cubic LaPd3 (111)/rhombohedral calcium hexafluoroplatinate (01-12) interface
functional: r²SCAN+rVV10
remark: this method failed a lab check: work of separation
work of separation: 2.37 J/m²

Zr5Si3/silicon (110), with segregated Be
functional: r2SCAN
interface energy: 0.84 J/m²

tantalum nitride (10-11) (P-62m)/cubic SiGe (110) interface
functional: r²SCAN+rVV10
shortest distance across: 1.79 Å
interface dipole: -0.65 eV

gold (001) bonded to α-MoB-type tungsten monoboride (110)
functional: r²SCAN+rVV10
work of separation: 2.54 J/m²
work of adhesion (at most twice the metal's surface energy): 2.54 J/m²
contact angle: 35 degrees
spacing: 1.88 Å

ZrOs/6H-SiC (0001)
functional: r²SCAN with HSE06 band edges
remark: this method failed its lab check
electron barrier: 1.15 eV
hole barrier: 1.76 eV

orthorhombic aluminum titanate (010) on a monoclinic magnesium molybdate (010) substrate
functional: r²SCAN+rVV10 with HSE06 band edges
valence offset (film less substrate): -0.50 eV
conduction offset (film less substrate): -0.89 eV

cubic yttrium phosphide (100)/cubic thorium(IV) phosphide (100) interface
functional: r²SCAN+rVV10
shortest distance across: 2.74 Å
interface dipole: 0.36 eV

VAu2/4H-SiC (000-1)
functional: r2SCAN
interface energy: 1.28 J/m²

monolayer ZrS3 on TiN(100)
functional: r²SCAN+rVV10
remark: the sheet didn't stay whole
unrelaxed work of separation: 2.598 J/m²
spacing: 2.587 Å
work function of the contact: 2.832 eV
change of vacuum level on adding the sheet: 2.341 eV

Si0.8125Ge0.1875/Ge on Si0.5Ge0.5(001)
functional: HSE06 + SOC
electron barrier from the first layer into the second: 0.530 eV
hole barrier from the first layer into the second: -0.698 eV
computed first layer's gap: 0.849 eV
computed second layer's gap: 0.681 eV

thallium/cadmium selenide (000-1)
functional: r2SCAN
interface energy: -0.05 J/m²

cubic gold (100) on a tetragonal gold(I) bromide (001) substrate
functional: r²SCAN+rVV10 with HSE06 band edges
remark: this method failed a lab check: a barrier's change between two metals on one substrate
electron barrier: 1.36 eV
hole barrier: 1.14 eV

Sn0.7La0.3O1.85–gallium nitride interface
functional: r²SCAN with hybrid band edges
remark: a learned potential made the glass
hole barrier: 1.251 eV

orthorhombic nickel monoboride (110)/trigonal erbium oxyselenide (01-11) interface
functional: r²SCAN+rVV10
remark: this method failed a lab check: work of separation
work of separation: 1.36 J/m²

I-42d ZnSnAs2(100) on C2/m Al2O3(100)
functional: r²SCAN+rVV10
work of separation: 0.34 J/m²
shortest distance across: 2.19 Å
interface dipole: 0.41 eV

interface of GaP0.3125As0.6875 with Sn0.0625Ge0.9375, strained to GaAs (110)
functional: HSE06 + SOC
hole barrier from the first layer into the second: -0.813 eV
computed first layer's gap: 1.505 eV
computed second layer's gap: 0.483 eV

calcium monosilicide/zinc sulfide (001)
functional: r2SCAN
interface energy: -1.60 J/m²

cubic YIr2 (100)/cubic rubidium iodide (100) interface
functional: r²SCAN+rVV10
remark: this method failed a lab check: work of separation
work of separation: 0.83 J/m²

Sc3CoC4/aluminum arsenide (001)
functional: r²SCAN with HSE06 band edges
remark: this method failed its lab check
electron barrier: 0.60 eV
hole barrier: 1.39 eV

gold (111) bonded to indium oxide (110) (bixbyite type)
functional: r²SCAN+rVV10 with HSE06 band edges
electron barrier: 0.61 eV

amorphous SiO2/largely crystalline HfO2 with an oxide layer of 75% Sn and 25% Al
functional: r²SCAN with HSE06's opening
remark: a learned potential made the glass
computed slab gap: 3.709 eV

tetragonal palladium sulfide (110)/cubic Li2AgSb (110) interface
functional: r²SCAN+rVV10
work of separation: 1.26 J/m²
shortest distance across: 2.39 Å
interface dipole: 1.74 eV

P4/mmm PdHg(110) on I-42d CuInSe2(110)
functional: r²SCAN+rVV10
shortest distance across: 2.62 Å
interface dipole: -0.19 eV

solid solution of scandium in titanium
functional: r2SCAN
slope of the stacking-fault energy: 6.640 mJ/m² per at.%
stacking-fault energy of the pure metal: 349.498 mJ/m²
volume added per dissolved atom: 5.580 Å³